Calculated properties

With LDA, we obtain for monoclinic Ga$_2$HgS$_2$Se$_2$ (space group C2, #5) (+3% [100]/[010] shear strain) a calculated E$_{gap}$ of 1.1 eV.
Calculations on orthorhombic AuPd$_4$ (space group Immm, #71) (+1% equibiaxial strain in (010)) with HSE06 yield a mean density of states in a window of roughly ±0.2 eV centred on E$_F$ of 0.910 states/eV per atom.
Calculations on monoclinic niobium diphosphide (space group C2/m, #12) (under uniaxial strain of +2.4% in the [010] direction) with AM05 yield an average volume per atom of 16 Å³/atom.
With SCAN, we obtain for Zr3Zn (space group Pm-3m) a mean density of states in a window of roughly ±0.2 eV centred on E$_F$ of 0.873 states/eV per atom.
With r2SCAN+rVV10, we obtain for K2SrPb2Se4 (space group C2/m) a calculated E$_{gap}$ of 1.3 eV.
With PBEsol, we obtain for trigonal lanthanum oxyselenide (space group P-3m1, #164) a lowest Γ-point phonon frequency excluding acoustic modes (imaginary reported as negative) of 104.6 cm-1, a lattice thermal conductivity at room temperature, averaged over x, y and z of 10.77 W/(m·K), a κ$_L$ (⊥ c, 300 K) of 11.46 W/(m·K), a κ$_L$,c(300 K) of 9.409 W/(m·K) and an average lattice thermal conductivity of the isotopically pure crystal at room temperature of 11.00 W/(m·K).
With r2SCAN, we obtain for tetragonal NbCrBa$_2$SO$_5$ (space group I4mm, #107) (remark: not the ground state; doubtful: the cell and its end members may not have kept one structure) a mixing energy relative to Ba$_2$CrNbO$_6$ and Ba$_2$CrNbS$_6$ in the Fm-3m structure of 144.3 meV per atom.
Calculations on Hf2TiSe4Te2 (space group P3m1) with r2SCAN (remark: doubtful: it includes the strain energy of another functional's geometry) yield a ΔE$_f$ of -1.3 eV/atom.
Calculations on SnAs3 (space group Pmm2) with r2SCAN yield a mean density of states in a window of roughly ±0.4 eV centred on E$_F$ of 0.360 states/eV per atom and a highest phonon frequency at q = 0 for the cell used in the calculation of 230.1 cm-1.
Calculations on wurtzite AlN (space group P63mc) (+1% uniaxial strain along [0001]) with HSE06 yield a calculated minimum direct energy gap of 5.616 eV. As measured, unstrained AlN (adamantine, P63mc) has a band gap of 6.2 eV (300 K).
Calculations on rhombohedral AlZnCuY (space group R3m, #160) with PBEsol (remark: without LO-TO splitting) yield a highest-frequency Γ mode without LO–TO splitting of 328 cm-1.
Calculations on cubic PbCuRh$_2$ (space group Fm-3m, #225) with HSE06 yield a calculated E$_{gap}$ of 0.0 eV.